Simulation summary

1. K4(CO3)(O2) in Cm: r²SCAN formation energy -1.58 eV/atom